Formula & Symmetry & Theory & Remark & Result & experiment \\
\hline
L10 MnPd & - & PBEsol & not the ground state & average v$_{F}$ 5.105 10⁵ m/s; DOS spin polarization near E$_{F}$ -47.81 %; largest local spin magnetic moment μ$_{spin}$ 3.893 Bohr magnetons & MnPd (CuAuI type, P4/mmm): ordered moment 4.4 μB (for Mn, 298 K, neutron diffraction) \\
cubic PuRh$_{3}$ & No. 221 & HSE12s & - & average v$_{F}$ 2.838 10⁵ m/s & - \\
V2MoFe & Fm-3m & PBEsol & doubtful & average v$_{F}$ 2.501 10⁵ m/s & - \\
monoclinic ordered Si$_{0.5}$Sn$_{0.25}$Ge$_{0.25}$ & No. 12 & MS1 & - & average v$_{F}$ 9.006 10⁵ m/s & - \\